formula, symmetry, system, theory, density of states within about 0.2 eV of the Fermi level [states/eV per atom], mean Fermi velocity [10⁵ m/s], energy relative to the unstrained cell [meV/atom], "mean in-plane stress, positive in tension [GPa]"
rock salt CdTe, Fm-3m, ε_biax = +1.5% in the (110) plane, AM05, 0.481, 5.792, 2.762, 1.101